We ran ωB97M-V//r2SCAN+rVV10 with a CCSD(T) cluster correction on the etch step (*O)SiF3 + Cl2(g) → *OCl + SiClF3(g) (Cl2 breaking the last Si-O back bond; once the site has reacted with 1 HF) on α-quartz SiO2(0001) surface with a coverage of 9.7 F per nm² (surface unit cell of 1.44 nm²) (remark: not checked against measurements) and found that its initial-state adsorption energy E_ads (negative values indicate binding) is -0.23 eV, its energy of reaction between the separated reactants and the separated products is 1.58 eV, its ΔE_rxn (separated reactants → adsorbed products, before desorption) is 1.36 eV and its E_des of the gaseous product is 0.22 eV.